At the DFT (r2SCAN) level, SrPd4Si [Pmma] shows a worst-axis ρ_0λ of 35.4 ×10⁻¹⁶ Ω m².